First-principles data

Task: estimate the r2SCAN, quasi-harmonic to first order result for Ta2N [P-31m].
Answer: αV/3 at 300 K (r2SCAN) 5.0 ppm/°C, r2SCAN average linear TEC in the range 300–1000 K 5.8 ppm/°C, r2SCAN-calculated mean Grüneisen constant at 300 K 1.74 and constant-volume thermal pressure coefficient at 300 K from the r2SCAN functional 4.47 MPa/K
As measured, Ta2N (phase not stated) has a linear thermal expansion coefficient of 5.2 10⁻⁶/K (293 to 1273 K, porosity 5.4%).

Q: What does r2SCAN, quasi-harmonic to first order give for Co2FeSi [Fm-3m]?
A: The αV/3 at 300 K (r2SCAN) is 8.1 ppm/°C, the r2SCAN average linear TEC in the range 300–1000 K is 8.8 ppm/°C, the r2SCAN-calculated mean Grüneisen constant at 300 K is 1.61 and the constant-volume thermal pressure coefficient at 300 K from the r2SCAN functional is 5.37 MPa/K.

Q: What does r2SCAN+rVV10, quasi-harmonic to first order give for potassium hexahydroxoplumbate(IV) [R-3, #148]?
A: The αV/3 at 300 K (r2SCAN) is 26.9 ppm/°C, the r2SCAN-calculated mean Grüneisen constant at 300 K is 1.36 and the constant-volume thermal pressure coefficient at 300 K from the r2SCAN functional is 3.15 MPa/K.

Task: estimate the r2SCAN+rVV10, quasi-harmonic to first order result for CaTh3N4 [Pm-3m, #221].
Answer: αV/3 at 300 K (r2SCAN) 6.6 ppm/°C, r2SCAN average linear TEC in the range 300–1000 K 7.2 ppm/°C, r2SCAN-calculated mean Grüneisen constant at 300 K 1.53 and constant-volume thermal pressure coefficient at 300 K from the r2SCAN functional 3.38 MPa/K

Task: estimate the r2SCAN, quasi-harmonic to first order result for gadolinium orthogallate [Pnma, #62].
Answer: αV/3 at 300 K (r2SCAN) 8.1 ppm/°C, r2SCAN average linear TEC in the range 300–1000 K 9.5 ppm/°C, r2SCAN-calculated mean Grüneisen constant at 300 K 1.59 and constant-volume thermal pressure coefficient at 300 K from the r2SCAN functional 4.64 MPa/K

Q: What does r2SCAN+rVV10, quasi-harmonic to first order give for scheelite-type LiBiF4?
A: The αV/3 at 300 K (r2SCAN) is 14.4 ppm/°C, the r2SCAN average linear TEC in the range 300–1000 K is 16.5 ppm/°C, the r2SCAN-calculated mean Grüneisen constant at 300 K is 1.18 and the constant-volume thermal pressure coefficient at 300 K from the r2SCAN functional is 3.31 MPa/K.

Task: estimate the r2SCAN, quasi-harmonic to first order result for calcium magnesium silicide [P4/nmm, #129].
Answer: αV/3 at 300 K (r2SCAN) 15.1 ppm/°C, r2SCAN average linear TEC in the range 300–1000 K 16.0 ppm/°C, r2SCAN-calculated mean Grüneisen constant at 300 K 1.41, constant-volume thermal pressure coefficient at 300 K from the r2SCAN functional 2.29 MPa/K, r2SCAN a-axis CTE at 300 K 16.4 ppm/°C and αb (300 K, r2SCAN) 16.4 ppm/°C

Q: What does r2SCAN+rVV10, quasi-harmonic to first order give for orthorhombic MgGeN2 [Pna21]?
A: The αV/3 at 300 K (r2SCAN) is 4.1 ppm/°C, the r2SCAN average linear TEC in the range 300–1000 K is 5.9 ppm/°C, the r2SCAN-calculated mean Grüneisen constant at 300 K is 0.82 and the constant-volume thermal pressure coefficient at 300 K from the r2SCAN functional is 1.97 MPa/K.